compound; system; method; remark; energy measured from the phase-separated perovskites 0.75 SrTiO₃ + 0.25 SrSnO₃ [meV per formula unit]
perovskite SrTiO₃ with 2 Ti replaced by Sn in a supercell of 8 formula units; one quasi-random cell, stress-free; HSE06 on r2SCAN+rVV10 geometries; not checked against measurements; 33.2